[rev-vdW-DF2] CNb (P6_3/mmc), neutral missing Nb atom (VNb) (site 1 of 2), 48-atom simulation cell: mean density of states in a window of roughly ±0.4 eV centred on EF = 0.343 states/eV per atom
[TM] Cs2PdSb2 (C2/c), substitutional Ir on the Pd site (IrPd), 1 of 6 replaced (remark: doubtful: it includes the strain energy of another functional's geometry): substitution energy = 1.67 eV
[GGA-PBEsol] TaIr (P4/mmm): bulk modulus B = 299 GPa
[PBEsol+DMFT] Fe3Pt (0001) surface (R-3m), 3.4 Å slab: maximum dynamically screened moment of a d shell in the paramagnetic state = 2.820 μB, largest instantaneous d-shell moment m_inst = 2.945 μB
[r2SCAN meta-GGA] BrCl5Rb2V (I4mm), neutral vanadium interstitial, 36-atom simulation cell: spin polarization ratio near the Fermi energy = 99.86 %, total spin moment ms of the cell = 9 μB
[r2SCAN meta-GGA] Al2PdPt8 (100) surface (C2/m), 13.3 Å slab: mean density of states in a window of roughly ±0.2 eV centred on EF = 0.684 states/eV per atom
[HSE06 hybrid DFT] Pb3Se4Sn2Te (11-20) surface (R3m), 6.5 Å slab: computed smallest direct gap = 0.976 eV
[GGA-PBEsol] AuAsTe (C2/m), (001) surface, 6.6 Å film (remark: doubtful: the gap is so narrow that the bands may be crossed or inverted): computed VBM–CBM gap = 0.13 eV
[GGA-PBEsol] Ni2SbSn (100) surface (Pmmn), 11.9 Å slab: computed VBM–CBM gap = 0.00 eV
[r2SCAN meta-GGA] ilmenite NiTiO3 (R-3), Mo substituting for Ti, 7.14% Mo (remark: not the ground state; doubtful): total spin moment ms of the cell = 26 μB, max. atomic spin moment ms = 1.658 μB
[BEEF-vdW] Cu2InSc2 (100) surface (P4/mbm), 14.3 Å slab (remark: doubtful: it includes the strain energy of another functional's geometry): γ_surf = 1.40 J m⁻²
[optB88-vdW] BCo2 (I4/mcm), substitutional P on the B site (PB), 25% P doping: mean density of states in a window of roughly ±0.4 eV centred on EF = 1.089 states/eV per atom, spin polarization ratio near the Fermi energy = -45.94 %, total spin moment ms of the cell = 6.367 μB, max. atomic spin moment ms = 0.824 μB
[r2SCAN meta-GGA] BrClSn (Pnma), neutral missing Br atom (VBr), 24-atom simulation cell: total spin moment ms of the cell = 1 μB, max. atomic spin moment ms = 0.142 μB
[HSE06 hybrid DFT] PdPtSe2Te2 (Pc), substitutional P on the Te site (PTe) (next to 1 Pd, 2 Pt and 1 Se), 1 of 8 replaced (remark: doubtful: it includes the strain energy of another functional's geometry): substitution energy = -0.22 eV
[GGA-PBEsol] MgSn2 (110) surface (C2/m), 12.3 Å slab: γ_surf = 0.57 J m⁻²
[N12] Nb6NiCu (I4/mmm), (100) surface, 11.6 Å film: computed VBM–CBM gap = 0.00 eV